1. Ge5Se7 (C2/m, #12): GGA-PBEsol formation energy per atom -0.2 eV atom⁻¹
2. TaAl4C5 (I4/m, #87): GGA-PBEsol formation energy per atom 0.2 eV atom⁻¹
3. AlCoNi2C (P4/mmm): GGA-PBEsol formation energy per atom -0.2 eV atom⁻¹
4. GaAlAs2 (P3m1): GGA-PBEsol formation energy per atom -0.4 eV atom⁻¹
5. Mg7HgS6Se2 (P3m1, #156): r²SCAN formation energy per atom -1.4 eV atom⁻¹
6. TaFePb2O6 (Pmm2, #25): r²SCAN (remark: not the ground state) formation energy per atom -2.0 eV atom⁻¹
7. CuAuPt4Co2 (P4mm, #99): PET-OMat-S (machine-learned potential) formation energy per atom -0.1 eV atom⁻¹
8. C6H18N8O6Se2 (P-1, #2): r2SCAN+D3(BJ) formation energy per atom -0.5 eV atom⁻¹
9. AlCd3Pt4 (I4/mmm, #139): GGA-PBEsol formation energy per atom -0.5 eV atom⁻¹
10. SnZrBa2O6 (P4/mmm, #123): r2SCAN+rVV10 (remark: doubtful: it includes the strain energy of another functional's geometry) formation energy per atom -3.1 eV atom⁻¹
11. InPdCaGe (R3m, #160): GGA-PBEsol formation energy per atom -0.5 eV atom⁻¹
12. In3NiMn2 (P4/mmm, #123): MACE-MPA-0 (machine-learned potential) formation energy per atom 0.1 eV atom⁻¹
13. Hf3S5Se (R3, #146): rMS-RPBEl (remark: doubtful: it includes the strain energy of another functional's geometry) formation energy per atom -1.5 eV atom⁻¹
14. Ni3FeY4 (I4/mmm, #139): r2SCAN+rVV10 (remark: doubtful: it includes the strain energy of another functional's geometry) formation energy per atom -0.1 eV atom⁻¹
15. LaCa3Te4 (Cmmm, #65): vdW-DF2 (remark: doubtful: it includes the strain energy of another functional's geometry) formation energy per atom -1.7 eV atom⁻¹
16. Ir4MoTi3 (R-3m, #166): GGA-PBEsol formation energy per atom -0.6 eV atom⁻¹